optB86b-vdW run on Ca3Cu2F4S2 [R-3m, rhombohedral] finished: V/N = 15.1 Å3/atom
r2SCAN meta-GGA run on Nb2Sn [I4/mmm] finished: V/N = 19.1 Å3/atom